At the HSE06 on r²SCAN+rVV10 geometries level, Mg-substituted ZnO in the rocksalt structure (Mg cation-site fraction 75%) (no applied stress, one SQS realization with cell contents Mg36Zn12O48) (remark: this method missed its lab check) shows a calculated band gap (counting any defect levels) of 4.86 eV.
According to DFT-HSE06, the Cu_Al defect in rhombohedral lanthanum aluminate (most stable geometry for each charge state) (remark: rough, as the host's stress is far from linear; the supercell may bias an open shell's anisotropy; not checked against measurements) has a ΔE^f (q = -1, E_F = E_v, hydrostatic, ΔV/V_0 = -1.5%) of 163 meV, a ΔE^f (q = -1, E_F = E_v, hydrostatic, ΔV/V_0 = +1.5%) of -160 meV, a ΔE_form (+2% biaxial strain, (001) plane, q = -1, E_F at VBM) of -469 meV, a strain-induced shift in formation energy for the lowest-energy defect orientation, uniaxial stress along [100], -1% strain, q = -1, E_F = E_VBM of -72 meV and a strain-induced shift in formation energy for the lowest-energy defect orientation, uniaxial stress along [100], +1% strain, q = -1, E_F = E_VBM of -107 meV.
According to DFT-r2SCAN, an In atom (bonded to 5 O; 2.65 Å from the defect) at an O vacancy holding two H (charge +2; as one H on metal and a hydroxyl; the missing O was bonded to 3 In and 1 Ga; nearest metals Ga at 1.8 Å, In at 2.3 Å, In at 2.5 Å, In at 2.5 Å and Ga at 3.6 Å) in amorphous phase of In-Ga-Zn-O with 2:1:2 cation stoichiometry (remark: not checked against measurements; a learned potential made the glass; without the cell's charged background, about 0.2 eV higher per unit of positive charge; with the core hole its sign may differ) has an initial-state In 1s core-level binding energy shift relative to the In average in the defect-free film of 0.55 eV and an initial-state indium 1s core-electron binding energy minus that of the same atom without the defect of 0.27 eV.
At the LAK with a full core hole on r²SCAN geometries level, an O atom (of a hydroxyl; neighbours Ga at 1.81 Å (which has 4 O), Zn at 1.96 Å (4 O); H at 1.034 Å; 1.03 Å from the defect) at interstitial H (charge +1; as a hydroxyl; nearest metals Ga at 2.2 Å, Zn at 2.3 Å, Zn at 2.4 Å, In at 3.1 Å and Ga at 3.1 Å) in low-density amorphous InGaZnO4 (4.75 g/cm³) (spectrum broadened by 1 eV, photon energies calibrated using the experimental ZnO peak) (remark: not checked against measurements; a learned potential made the glass; includes a lasting rearrangement of the glass) shows an absolute height of the 1st of 3 peaks in the oxygen K-edge absorption spectrum of 0.99 Mb, an O K-edge absorption cross section at the 2nd of 3 peaks of 0.92 Mb and a σ_peak (O K-edge XAS, peak 3 of 3) of 1.12 Mb.
At the LAK ΔSCF on r²SCAN geometries level, a Ga atom (neighbours O at 1.78, 1.87, 1.87 and 1.90 Å; nearest metal Ga at 2.81 Å) in amorphous phase of In-Ga-Zn-O with 1:1:2 cation stoichiometry (sample 1, generated by quenching, no defect introduced) (remark: not checked against measurements; a learned potential made the glass) shows a ΔE_B(Ga 2p) with respect to the pristine-film Ga average of -0.03 eV.
According to ωB97M-V/C-PCM//B3LYP-D4, the breaking of the silicon-silicon bond in Si(OH)3-SiH3 (a molecular model of silicon) by the OH⁻ ion in water (plus 2 explicit H2O, etchant conc. 1 M, proceeding associatively) (remark: this method missed its lab check; the change with temperature is unreliable) has a log10(k_Eyring/s⁻¹) per bond at 80 °C with 1 mol/L etchant of 6.2.
At the DFT-r2SCAN level, polar orthorhombic (Pca21) HfO2 with Ba on 6.25% of the cation sites and compensating vacancies on 3.12% of the O sites (stress-free, one quasi-random Hf30Ba2O62 cell) shows a direction-averaged clamped-strain static permittivity of 22.5, a static dielectric constant along the long a axis at fixed strain of 20.8, an ε_22^S (static) of 22.6 and a static dielectric constant parallel to the polarization axis c at constant strain of 24.1.
According to optB88-vdW//rev-vdW-DF2, ZnCl2 adsorbed on the Co(0001) surface (remark: the same calculation in rev-vdW-DF2 missed its lab check on binding energies; some starts fell apart, so it may be short-lived) has a harmonic ΔG_ads at 200 °C, 10 Pa of -0.49 eV, a harmonic ΔG_ads at 300 °C, 10 Pa of -0.27 eV and a harmonic ΔG_ads at 400 °C, 10 Pa of -0.05 eV.